First-principles data

According to r²SCAN, SrBi2O6 (No. 162) has an electron density-of-states effective mass of 0.43 m_0, a hole DOS mass of 8.60 m_0, a minimum CB to CB+1 separation ΔE_min around the CBM of 2.16 eV, an electron effective mass in the lightest direction of 0.40 m_0, an electron effective mass in the heaviest direction of 0.55 m_0 and a splitting between the spin-up and spin-down conduction band minima of 0.00 eV.
According to a calculation of effective masses (r2SCAN on HSE06's structure, without spin-orbit coupling), SbSe2 (No. 12) has an electron density-of-states effective mass of 0.64 m_0, a hole DOS mass of 1.13 m_0, a mean hole effective mass mh* of 0.40 m_0, a minimum CB to CB+1 separation ΔE_min around the CBM of 0.17 eV, an electron effective mass in the lightest direction of 0.19 m_0 and an electron effective mass in the heaviest direction of 1.30 m_0.
At the r2SCAN, without spin-orbit coupling, at 300 K level, SrSc2Se4 (Fd-3m) shows an electron density-of-states effective mass of 1.17 m_0 and a hole DOS mass of 15.76 m_0.
At the r2SCAN+rVV10 level, Mg3Hg2Se5 (I-4m2) shows an electron density-of-states effective mass of 0.15 m_0, a hole DOS mass of 2.67 m_0, a minimum CB to CB+1 separation ΔE_min around the CBM of 1.97 eV, an electron effective mass in the lightest direction of 0.15 m_0, an electron effective mass in the heaviest direction of 0.20 m_0 and a splitting between the spin-up and spin-down conduction band minima of 0.00 eV.
According to a calculation of effective masses (r2SCAN on HSE06+D3's structure, without spin-orbit coupling), SiTe2 (No. 122) has an electron density-of-states effective mass of 0.63 m_0, a hole DOS mass of 0.46 m_0, a mean hole effective mass mh* of 0.48 m_0, a minimum CB to CB+1 separation ΔE_min around the CBM of 0.00 eV, an electron effective mass in the lightest direction of 0.38 m_0 and an electron effective mass in the heaviest direction of 0.45 m_0.
According to a calculation of effective masses (r2SCAN on HSE06+D3's structure, without spin-orbit coupling), AlS (No. 166) has an electron density-of-states effective mass of 1.00 m_0, a hole DOS mass of 2.16 m_0, a mean hole effective mass mh* of 0.66 m_0, a minimum CB to CB+1 separation ΔE_min around the CBM of 1.44 eV, an electron effective mass in the lightest direction of 0.40 m_0 and an electron effective mass in the heaviest direction of 0.48 m_0.
According to r²SCAN, CaZrN2 (No. 166) has an electron density-of-states effective mass of 0.86 m_0, a hole DOS mass of 0.89 m_0, a minimum CB to CB+1 separation ΔE_min around the CBM of 4.23 eV, an electron effective mass in the lightest direction of 0.31 m_0, an electron effective mass in the heaviest direction of 0.32 m_0 and a splitting between the spin-up and spin-down conduction band minima of 0.00 eV.
According to a calculation of effective masses (r2SCAN on HSE06's structure, without spin-orbit coupling), Sr4AsI5 (No. 12) has an electron density-of-states effective mass of 1.37 m_0, a hole DOS mass of 2.41 m_0, a mean hole effective mass mh* of 1.29 m_0, a minimum CB to CB+1 separation ΔE_min around the CBM of 0.26 eV, an electron effective mass in the lightest direction of 0.47 m_0 and an electron effective mass in the heaviest direction of 0.79 m_0.
At the a calculation of effective masses (r2SCAN on HSE06's structure, without spin-orbit coupling) level, B4C (Cm) shows an electron density-of-states effective mass of 1.89 m_0, a hole DOS mass of 0.64 m_0, a mean hole effective mass mh* of 0.58 m_0, a minimum CB to CB+1 separation ΔE_min around the CBM of 0.38 eV, an electron effective mass in the lightest direction of 0.45 m_0 and an electron effective mass in the heaviest direction of 1.38 m_0.
According to r2SCAN+rVV10, Zn2TeSe (No. 115) has an electron density-of-states effective mass of 0.13 m_0, a hole DOS mass of 1.16 m_0, a minimum CB to CB+1 separation ΔE_min around the CBM of 1.46 eV, an electron effective mass in the lightest direction of 0.13 m_0, an electron effective mass in the heaviest direction of 0.14 m_0 and a splitting between the spin-up and spin-down conduction band minima of 0.00 eV.
At the a calculation of effective masses (r2SCAN on HSE06's structure, without spin-orbit coupling) level, Cd4TeS3 (R3m) shows an electron density-of-states effective mass of 0.12 m_0, a hole DOS mass of 2.01 m_0, a mean hole effective mass mh* of 0.75 m_0, a minimum CB to CB+1 separation ΔE_min around the CBM of 1.24 eV, an electron effective mass in the lightest direction of 0.13 m_0 and an electron effective mass in the heaviest direction of 0.15 m_0.
At the r²SCAN level, Lu2GeI2 (R-3m) shows an electron density-of-states effective mass of 1.90 m_0, a hole DOS mass of 2.06 m_0, a minimum CB to CB+1 separation ΔE_min around the CBM of 2.45 eV, an electron effective mass in the lightest direction of 0.25 m_0, an electron effective mass in the heaviest direction of 10.74 m_0 and a splitting between the spin-up and spin-down conduction band minima of 0.00 eV.
At the a calculation of effective masses (r2SCAN on HSE06+D3's structure, without spin-orbit coupling) level, cristobalite-like GeSe2 (No. 122) shows an electron density-of-states effective mass of 0.86 m_0, a hole DOS mass of 0.67 m_0, a mean hole effective mass mh* of 0.66 m_0, a minimum CB to CB+1 separation ΔE_min around the CBM of 0.00 eV, an electron effective mass in the lightest direction of 0.48 m_0 and an electron effective mass in the heaviest direction of 0.55 m_0.
According to r²SCAN, RuSb12O20 (No. 197) has an electron density-of-states effective mass of 6.95 m_0, a hole DOS mass of 9.49 m_0, a minimum CB to CB+1 separation ΔE_min around the CBM of 0.00 eV, an electron effective mass in the lightest direction of 5.25 m_0, an electron effective mass in the heaviest direction of 5.25 m_0 and a splitting between the spin-up and spin-down conduction band minima of 0.00 eV.
At the a calculation of effective masses (r2SCAN on HSE06's structure, without spin-orbit coupling) level, ZrGeO4 (I41/a) shows an electron density-of-states effective mass of 3.81 m_0, a hole DOS mass of 9.48 m_0, a mean hole effective mass mh* of 3.37 m_0, a minimum CB to CB+1 separation ΔE_min around the CBM of 0.36 eV, an electron effective mass in the lightest direction of 0.91 m_0 and an electron effective mass in the heaviest direction of 3.63 m_0.
According to r²SCAN, MgPo (No. 216) has an electron density-of-states effective mass of 0.12 m_0, a hole DOS mass of 3.05 m_0, a minimum CB to CB+1 separation ΔE_min around the CBM of 3.78 eV, an electron effective mass in the lightest direction of 0.12 m_0, an electron effective mass in the heaviest direction of 0.12 m_0 and a splitting between the spin-up and spin-down conduction band minima of 0.00 eV.
At the a calculation of effective masses (r2SCAN on HSE06's structure, without spin-orbit coupling) level, MgGa2SnN4 (No. 31) shows an electron density-of-states effective mass of 0.18 m_0, a hole DOS mass of 2.04 m_0, a mean hole effective mass mh* of 1.53 m_0, a minimum CB to CB+1 separation ΔE_min around the CBM of 2.41 eV, an electron effective mass in the lightest direction of 0.18 m_0 and an electron effective mass in the heaviest direction of 0.19 m_0.
At the r²SCAN level, Pb(OH)Cl (Pnma) shows an electron density-of-states effective mass of 1.95 m_0, a hole DOS mass of 2.46 m_0, a minimum CB to CB+1 separation ΔE_min around the CBM of 0.00 eV, an electron effective mass in the lightest direction of 0.53 m_0, an electron effective mass in the heaviest direction of 2.95 m_0 and a splitting between the spin-up and spin-down conduction band minima of 0.00 eV.
At the a calculation of effective masses (r2SCAN on HSE06's structure, without spin-orbit coupling) level, CdZn3Se4 (No. 215) shows an electron density-of-states effective mass of 0.12 m_0, a hole DOS mass of 2.23 m_0, a mean hole effective mass mh* of 0.76 m_0, a minimum CB to CB+1 separation ΔE_min around the CBM of 1.84 eV, an electron effective mass in the lightest direction of 0.12 m_0 and an electron effective mass in the heaviest direction of 0.12 m_0.
At the r²SCAN level, cubic In2Ge2O7 shows an electron density-of-states effective mass of 0.23 m_0, a hole DOS mass of 13.67 m_0, a minimum CB to CB+1 separation ΔE_min around the CBM of 3.26 eV, an electron effective mass in the lightest direction of 0.23 m_0, an electron effective mass in the heaviest direction of 0.23 m_0 and a splitting between the spin-up and spin-down conduction band minima of 0.00 eV.
At the r²SCAN level, CaAs2O6 (No. 162) shows an electron density-of-states effective mass of 0.49 m_0, a hole DOS mass of 17.87 m_0, a minimum CB to CB+1 separation ΔE_min around the CBM of 1.64 eV, an electron effective mass in the lightest direction of 0.44 m_0, an electron effective mass in the heaviest direction of 0.67 m_0 and a splitting between the spin-up and spin-down conduction band minima of 0.00 eV.
According to r2SCAN+rVV10, without spin-orbit coupling, at 300 K, Cd5Te4Se (No. 82) has an electron density-of-states effective mass of 0.09 m_0 and a hole DOS mass of 1.57 m_0.
At the a calculation of effective masses (r2SCAN on HSE06's structure, without spin-orbit coupling) level, InAl3N4 (No. 8) shows an electron density-of-states effective mass of 0.26 m_0, a hole DOS mass of 3.54 m_0, a mean hole effective mass mh* of 1.51 m_0, a minimum CB to CB+1 separation ΔE_min around the CBM of 2.03 eV, an electron effective mass in the lightest direction of 0.25 m_0 and an electron effective mass in the heaviest direction of 0.28 m_0.